| compound | system | method | remark | band composition (share of the assigned motion) [%] |
|---|---|---|---|---|
| SiO₂(101) (α-cristobalite, 4.9 single silanols/nm²) | band of the rock of CH3 bonded to C (mixed with the twist of CH2 bonded to C and Zn; 2 modes per cell) at the reacting site after the step Hf-O-H* + ZnEt2 → Hf-O-ZnEt* + C2H6 (earlier: HfCl4 binds at O-H and loses Cl as HCl, then H2O replaces the grafted group's Cl with OH, releasing HCl (three times)), 1.6 nm² cell | r2SCAN+rVV10 | the product may have lower forms | 45 |
| Ir(111), with a quarter layer of O in fcc hollows (2×2) | band of the skeletal bend at C bonded to three C and Ru (mixed with the skeletal bend at CH2 bonded to two C; the highest in wavenumber of 4 such; one mode per cell) at the reacting site after the step Ru(EtCp)2 → C14H17Ru* + H* (Ru(EtCp)2 dissociates at a C-H bond of an ethyl's CH3), 1.0 nm² cell | r2SCAN+rVV10 | the product may have lower forms | 31 |
| amorphous Si3N4 with 4.3 NH2 and 4.3 NH per nm² | band of the wag of NH2 bonded to Si (mixed with the rock of CH3 bonded to Si; the lower in wavenumber of 2 such; one mode per cell) at the reacting site after the step N-H* + SiMe3(NMe2) → N-SiMe3* + HNMe2, 1.2 nm² cell | r2SCAN+rVV10 | one small patch, and a learned potential made the glass; the product may have lower forms; less sure, as it couples to atoms that were held | 54 |
| a-InGaZnO₄ with 6.9 surface OH sites per nm² | band of the bend of OH bonded to Ga (mixed with the bend of OH bonded to two Zn; the higher in wavenumber of 2 such; one mode per cell) at the reacting site after the step O-HfCl3* + H2O → O-HfCl2(OH)* + HCl (earlier: HfCl4 binds at O-H and loses Cl as HCl), 1.2 nm² cell | r2SCAN+rVV10 | one small patch, and a learned potential made the glass; other bonds also changed, which the equation doesn't show; the product may have lower forms | 52 |
| hydroxylated α-Al₂O₃(0001) with a bridging OH density of 15.3 nm⁻² | band of the antisymmetric N-C stretch of CH3 bonded to N (mixed with the bend of OH bonded to two Al; rock of CH3 bonded to N; one mode per cell) at the reacting site after the step O-H* + SiMe2(NMe2)2 → O-SiMe2(NMe2)* + HNMe2, 1.4 nm² cell | r2SCAN+rVV10 | the product may have lower forms | 43 |
| otherwise clean Si(001)-2×1 | band of the Si-Si stretch of SiH bonded to Ge and two Si (mixed with the motion of the slab's own bonds; one mode per cell) at the reacting site after the step SiH2* → SiH* + H* (bridging neighbouring atoms of two dimers in one row (Si and Ge)), 2.4 nm² cell | r2SCAN+rVV10 | the product may have lower forms | 47 |
| clean Mo(110) surface | band of the skeletal bend at O bonded to C and two Mo (mixed with the Mo-O stretch of O bonded to C and two Mo; one mode per cell) at the reacting site after the step OMe* → H2C=O* + H* (earlier: OMe is adsorbed alone), 1.1 nm² cell | r2SCAN+rVV10 | the product may have lower forms | 34 |
| fluorinated monoclinic HfO2(-111), with 18.3 F per nm² | band of the Hf-F stretch of F bonded to two Hf (mixed with the skeletal bend at Hf bonded to four F and three O; skeletal bend at Hf bonded to three F and four O; the lower in wavenumber of 2 such; 3 modes per cell), 1.3 nm² cell | r2SCAN+rVV10 | less sure, as it couples to atoms that were held | 32 |